Q: What does HSE06 on r²SCAN geometries give for the 48 Ga atoms in a-In-Ga-O (cation ratio In:Ga = 1:2) (defect-free quenched configuration #3) (remark: such values missed their lab check; a learned potential made the glass)?
A: The site-averaged absolute value of C_Q for ⁷¹Ga (all Ga sites) is 17.6 MHz, the magnitude of the ⁷¹Ga quadrupole coupling constant C_Q averaged over the 26 atoms with 4 O nearest neighbors is 18.1 MHz, the magnitude of the ⁷¹Ga quadrupole coupling constant C_Q averaged over the 18 atoms with 5 O nearest neighbors is 18.0 MHz and the magnitude of the ⁷¹Ga quadrupole coupling constant C_Q averaged over the 4 atoms with 6 O nearest neighbors is 12.3 MHz.